At the a learned potential, on a structure that the potential relaxed and DFT didn't level, PdBa2Te in R-3m shows a volume by a learned potential, on a structure that it relaxed and DFT didn't of 37.95 Å³ per atom, a formation energy by a learned potential, on a structure that it relaxed and DFT didn't of -1.235 eV per atom and an energy above rivals by a learned potential, on a structure that it relaxed and DFT didn't of 100 meV per atom.
At the a learned potential, on a structure that the potential relaxed and DFT didn't level, Ba4Sc3Al3O12Te in P-43n shows a volume by a learned potential, on a structure that it relaxed and DFT didn't of 21.49 Å³ per atom, a formation energy by a learned potential, on a structure that it relaxed and DFT didn't of -3.353 eV per atom and an energy above rivals by a learned potential, on a structure that it relaxed and DFT didn't of 116 meV per atom.